Calculated properties

Within HSE06 hybrid DFT, an O vacancy near the interface of nitrided SiO2 on 4H-SiC(11-20) (0.6 Å into the amorphous SiO2 from interface 1, at a site bonded to 2 Si) (remark: one site in one model; the defect moves or rebonds away from this site; this method missed its lab check) is found to have a disproportionation energy U_eff for 2 D^q → D^(q+1) + D^(q−1), q = -1 of -1.44 eV.
Ga on Si's site near the interface of SiO2 on the polar faces of GaN (2.0 Å into the amorphous SiO2 from interface 2, the N face, (000-1), of GaN against SiO2, at a site bonded to 1 N + 3 O) was studied in TASK (remark: one site in one model; involves a charge at which the stack's own anions bond to each other; the same calculation in HSE06 missed its lab check), where its disproportionation energy U_eff for 2 D^q → D^(q+1) + D^(q−1), q = 0 equals 1.20 eV.
the N-for-O substitution in amorphous In-Ga oxide with 1 In to every 5 Ga (mean over 6 sites with 1 In + 2 Ga around the replaced O) was studied in HSE06 hybrid DFT (remark: a learned potential made the glass; not checked against measurements, and a related check on crystals missed; a single hole may be bound too weakly), where its effective Hubbard correlation energy U of the defect equals 0.28 eV.
near-interfacial nitrogen vacancy in the Si₃N₄/Si(111) system (5.4 Å into the amorphous Si3N4 from interface 1, at a site bonded to 3 Si) was studied in TASK (remark: one site in one model; the defect moves or rebonds away from this site; the same calculation in HSE06 missed its lab check), where its disproportionation energy U_eff for 2 D^q → D^(q+1) + D^(q−1), q = 0 equals -1.86 eV.
Within HSE06 hybrid DFT, interstitial hydrogen near the SiO₂/Ge(001) heterointerface (1.0 Å into the amorphous SiO2 from interface 2, bonded to 1 O at charge +1, bonded to 1 Ge at charge -1) (remark: one site in one model; its rebonding leaves an atom further out short of a bond; the H stays a proton, with its electrons on the stack's own atoms; its depth differs with its charge; this method missed its lab check) is found to have a disproportionation energy U_eff for 2 D^q → D^(q+1) + D^(q−1), q = 0 of -0.51 eV.
near-interface Zn_Al in an a-Al₂O₃/a-InGa₃Zn₂O₈ stack (0.2 Å into the amorphous InGa3Zn2O8 from interface 1, at a site bonded to 5 O) was studied in HISS (remark: one site in one model; involves a charge at which the stack's own anions bond to each other; the same calculation in HSE06 missed its lab check), where its disproportionation energy U_eff for 2 D^q → D^(q+1) + D^(q−1), q = 0 equals -0.74 eV.
Within TASK, interstitial H in the near-interface region of the HfO₂/GaAs(110) system (1.9 Å into the GaAs from interface 2, the lower (110) face of GaAs against HfO2, bonded to 1 As + 1 Ga at charge +1, bonded to 1 Ga at charge -1) (remark: one site in one model; includes a wider rearrangement of the stack; not converged with the cell's size; its depth differs with its charge; the same calculation in HSE06 missed its lab check) is found to have a disproportionation energy U_eff for 2 D^q → D^(q+1) + D^(q−1), q = 0 of -1.21 eV.
interstitial carbon near the 4H-SiC(0001)/Al₂O₃ interface (5.4 Å into the 4H-SiC from interface 2, the C face, (000-1), of 4H-SiC against Al2O3, bonded to 1 C + 2 Si at charge +2, bonded to 4 Si at charge -2) was studied in TASK (remark: one site in one model; its depth differs with its charge; the same calculation in HSE06 missed its lab check), where its disproportionation energy U_eff for 2 D^q → D^(q+1) + D^(q−1), q = +1 equals 0.66 eV and its disproportionation energy U_eff for 2 D^q → D^(q+1) + D^(q−1), q = 0 equals 0.94 eV.